Simulation summary

Crystal	Space group	System	Method	Remark	Energy relative to the C2/m order [meV/atom]
TaNb2MoC4	P1, no. 1	P1 order	LDA	doubtful: it includes the strain energy of another functional's geometry	-3.421
Co2PdSe4	P1	Cm order	HSE06	doubtful: it includes the strain energy of another functional's geometry	71.38
WSn2S4Se2	P1, no. 1	P1 order	HSE06	doubtful: it includes the strain energy of another functional's geometry	-96.74
Ta2SnS6	P1, no. 1	P1 order	rVV10	-	22.61
SrCaSe4	P4/mmm	-	SevenNet-l3i5 (machine-learned potential)	-	6.911
Pb2STe	C2/m	-	HSE06	-	-15.81
SnTeS4	P-1, no. 2	P-1 order with 58% unlike pairs	PBE0	doubtful: it includes the strain energy of another functional's geometry	-8.993
CdClI	Cm, no. 8	Cm order with 50% unlike pairs	RPA@r2SCAN	-	33.19
Hf4CN2	P1	-	MACE-MPA-0 (machine-learned potential)	-	-21.80
MnFeCo3Ni3	Cmmm, no. 65	-	HSE06	doubtful: it includes the strain energy of another functional's geometry	2.233
Co9AgCu2	P-1, no. 2	P-1 order with 50% unlike pairs	MACE-MPA-0 (machine-learned potential)	-	0.350
Hf2ZrSnS8	P1, no. 1	Cm order	rev-vdW-DF2	-	2.473